DFT results

According to B2GP-PLYP-D3(BJ)//ωB97X-D3(BJ), the gas-phase dissociative ionization e⁻ + TaCl4(NMe2) → TaCl4 + NMe2⁺ + 2 e⁻ (remark: not checked against measurements; a ground state's spin is unsure; the ion is taken intact, though it has a lower isomer) has a thermodynamic energy threshold E_thr at 0 K of 12.27 eV. At the HSE06 level, tetragonal (P42/nmc) ZrO2 with Ge on 3.12% of the cation sites and uncompensated vacancies on 1.56% of the O sites (stress-free, one quasi-random Zr31GeO63 cell) (remark: not checked against measurements) shows a one third of the trace of the optical dielectric tensor of 4.78. According to r²SCAN+rVV10, an InSe/α-In2Se3 heterostructure (monolayer on polar monolayer) (1×1 on 1×1 cells, the polar layer strained to fit) (remark: not checked against measurements) has a biaxial strain of the α-In2Se3 layer of -0.56 %, a magnitude of the electrostatic potential step across a lone α-In2Se3 layer on this lattice of 1.373 V and an equibiaxial strain in the InSe layer of 0.00 %. At the LAK ΔSCF on r²SCAN geometries level, an In atom (with a share of the trapped electrons; neighbours O at 2.08, 2.20, 2.34 and 2.37 Å; nearest metal In at 2.94 Å; 1.63 Å from the defect) at an O vacancy (charge 0; the missing O was bonded to 3 In; nearest metals In at 1.6 Å, In at 2.0 Å, In at 2.2 Å, Ga at 3.0 Å and Zn at 3.2 Å) in amorphous oxide with a metal composition of In:Ga:Zn = 4:2:3 (remark: not checked against measurements; a learned potential made the glass) shows an EB(In 3d) − ⟨EB(In 3d, defect-free film)⟩ of -0.42 eV. According to LAK ΔSCF on r²SCAN geometries, an In atom (neighbours O at 2.08, 2.08, 2.10, 2.17 and 2.24 Å; nearest metal Zn at 2.89 Å) in a-InGaZnO4 model prepared by cooling at 3 K/ps (undefected host, quenched structure no. 1) (remark: not checked against measurements; a learned potential made the glass) has an EB(In 3d) − ⟨EB(In 3d, defect-free film)⟩ of 0.23 eV. According to DD-PBE0 on HSE06 geometries, a Sr-site vacancy in tetragonal STO (charge -1, spin 1/2, about C1 symmetry, nucleus: Sr with 12 O at 2.62 to 2.87 Å, 2.72 Å from the atom with the most spin) (remark: this charge is never the stable one; some of the distortion may be the host's own) has a ⁸⁷Sr quadrupole coupling e²Qq/h of 5.60 MHz and a spin-up minus spin-down electron count in the atom's Voronoi cell of -0.004 electrons. According to scalar-relativistic ωB97M-V, an isolated neutral B–Sb atom pair (lowest potential curve found, separated-atom asymptote set to zero) (remark: not checked against measurements) has an interaction energy ΔE_int at 0.4 Å of 1016.3 eV, an interaction energy ΔE_int at 0.45 Å of 754.0 eV, an interaction energy ΔE_int at 0.5 Å of 567.7 eV, an interaction energy ΔE_int at 0.6 Å of 326.2 eV, an interaction energy ΔE_int at 0.7 Å of 192.0 eV and an interaction energy ΔE_int at 0.8 Å of 117.3 eV. At the r²SCAN-D4//ωB97X-D3(BJ) level, gaseous TiCl2(NMe2)2 (name: dichlorobis(dimethylamido)titanium) (remark: not checked against measurements) shows an IP_vert of 8.31 eV, an adiabatic IP of 7.56 eV, a vertical first electron affinity of 0.46 eV, an adiabatic electron affinity of 1.13 eV and a negative-ion vertical detachment energy of 1.46 eV.